| Formula | Space group | Case | Theory | Remark | low-frequency dielectric constant | experiment |
|---|---|---|---|---|---|---|
| CdI2-type MgBr2 | P-3m1 | +1% biaxial strain in the (0001) plane | PBE+D3 | - | 6.6 | - |
| MgGeN2 | R-3m | -0.8% strain applied along the [0001] axis | PBE | - | 23.7 | - |
| ordered Mg0.5Zn0.5O | P3m1 | (0001) biaxial strain, ε = -0.75% | PBEsol | - | 7.5 | - |
| Sn3S2Se4 | R3 | - | PBE+D3(BJ) | doubtful | 19.6 | - |
| tetragonal HfO2 | - | (001)-plane biaxial strain: -1.5%, cell clamped out of plane | PBEsol | - | 37.4 | unstrained HfO2 (phase not stated): static permittivity = 25 (bulk value) |
| TiO2 | P3121 | on the lattice of SnO2 | PBEsol | - | 8.6 | unstrained TiO2 (rutile, P42/mnm): static permittivity = 100 (298 K) |
| rutile-type ZrO2 | P42/mnm | - | PBE | - | 41.1 | ZrO2 (phase not stated): static permittivity = 24 (approximate, gate dielectric) |
| AlAs | - | - | PBE | - | 11.6 | static permittivity = 10.1 (zincblende, 298 K) |
| B1 AgCl | - | (110) biaxial strain, ε = +1.5% | PBEsol | - | 12.9 | unstrained AgCl (rock salt (B1), Fm-3m): static permittivity = 12.3 (at 1 MHz) |
| Sb2SSeTe | R3m | - | PBE+D3(BJ) | doubtful | 119.4 | - |
| h-MgO | P63/mmc | -1.6% biaxial strain in the (11-20) plane | PBE | - | 6.9 | unstrained MgO (phase not stated): static permittivity = 9.65 (298 K, 10 kHz to 1 MHz) |
| TaNbV2O10 | Pm | (100) biaxial strain, ε = -1.2% | r²SCAN | - | 24.6 | - |
| Mg2ZnO3 | Immm | (010) biaxial strain, ε = +2% | PBE | - | 19.0 | - |
| InGaAlP3 | P3m1 | on the lattice of InGaAlAs3 | PBEsol | doubtful | 15.2 | - |
| BaNCSCl | P21/m | +3% uniaxial strain along [010], other dimensions held | PBE | - | 8.7 | - |
| ordered Mg0.75Cd0.25O | Pm-3m | (110)-plane biaxial strain: +2%, cell clamped out of plane | PBEsol | - | 23.5 | - |